## gaseous WSF3⁻, singlet, anion of: trifluorosulfidotungsten
ωB97X-D3(BJ) results
W-S distance: 2.144 Å
shortest W-F distance (center to ligand): 1.875 Å
longest W-F distance (center to ligand): 1.947 Å
smallest F-W-F angle: 84 degrees
largest F-W-F angle: 154 degrees
smallest F-W-S angle: 100 degrees

## Cu, (111) surface orientation, in-plane transport direction orthogonal to [10-1], no grain boundaries, purely diffuse surface scattering
r²SCAN + a Boltzmann size-effect model results
thin-film resistivity at 295 K (5 nm thick): 6.13 μΩ cm
thin-film resistivity at 295 K (10 nm thick): 4.06 μΩ cm
thin-film resistivity at 295 K (20 nm thick): 2.93 μΩ cm

## the gas-phase dissociative ionization e⁻ + RuCp(allyl)(CO) → Ru(allyl)(CO)⁺ + Cp + 2 e⁻
B2GP-PLYP-D3(BJ)//ωB97X-D3(BJ) results
remark: not checked against measurements
thermochemical threshold energy at 0 K: 11.65 eV

## elementary step SiCl3I* + * → SiCl2I* + Cl* on NiSi2(111) with Si termination
RPBE//rev-vdW-DF2 results
remark: not checked against measurements
reaction energy (each species adsorbed separately): -0.89 eV

## Si (Fd-3m), [111] tensile test at a constant confining pressure of 4 GPa, other stresses relaxed, stress and strain measured from the hydrostatically compressed state
DFT-r2SCAN results
strain enthalpy (at 1% tensile strain): 1.2 meV/atom
strain enthalpy (at 2.5% tensile strain): 7.6 meV/atom
strain enthalpy (at 5% tensile strain): 29.9 meV/atom
strain enthalpy (at 7.5% tensile strain): 65.5 meV/atom
strain enthalpy (at 10% tensile strain): 113.2 meV/atom
strain enthalpy (at 12.5% tensile strain): 171.2 meV/atom

## rutile-type TiO2 with 6 Sn substituted for Ti per 8 formula units, single SQS, zero stress, space group Cm, ideal rutile axes with a ≤ b
DFT-PBEsol results
remark: not checked against measurements
lattice constant a: 4.729 Å
lattice constant b: 4.729 Å
lattice constant c: 3.150 Å
volume per formula unit: 35.22 Å³
largest deviation of a cell angle from 90°: 0.1 degrees

## boron–cadmium neutral-atom pair in isolation, lowest state found, referenced to the free atoms
scalar-relativistic MP2 results
remark: not checked against measurements
interaction energy (0.125 Å apart): 10926.8 eV
interaction energy (0.15 Å apart): 7947.2 eV
interaction energy (0.2 Å apart): 4706.0 eV
interaction energy (0.25 Å apart): 2977.2 eV
interaction energy (0.3 Å apart): 1955.9 eV
interaction energy (0.35 Å apart): 1335.4 eV

## reaction Ir(EtCp)(cod)(g) + 9/2 CH3CH2OH(g) → Ir(s) + 9/2 CH3CHO(g) + 15/2 C2H4(g), cod: 1,5-cyclooctadiene
ωB97M-V with measured sublimation enthalpies results
remark: this method missed its lab check
reaction enthalpy at 298 K: 5.82 eV

## aqueous-phase ligand exchange equilibrium [Ga(NH2OH)(H2O)5]³⁺ + NH2OH ⇄ [Ga(NH2OH)2(H2O)4]³⁺ + H2O, ligand, in any protonation state: hydroxylamine
r²SCAN-D4/SMD//B3LYP-D4 with no outer waters results
remark: the same calculation in ωB97M-V/SMD missed its lab check; the method's mean absolute error on like measurements is 8.8 log units
log10 of the binding constant at 25 °C: 5.8

## the gas-phase dissociative ionization e⁻ + GeCl(OMe) → GeCl + OCH3⁺ (rearranged) + 2 e⁻
ωB97M-V//ωB97X-D3(BJ) results
remark: not checked against measurements
thermochemical threshold energy at 0 K: 11.04 eV

## dissociative electron attachment to gas-phase Si2H5(NiPr2) forming Si2H5⁻ and NiPr2, parent molecule: (diisopropylamino)disilane
PBE0-D3(BJ)//ωB97X-D3(BJ) results
remark: not checked against measurements
thermochemical threshold energy at 0 K: 1.70 eV

## gaseous BMe⁺, doublet, cation of: methylboron
ωB97X-D3(BJ) results
B-C distance: 1.483 Å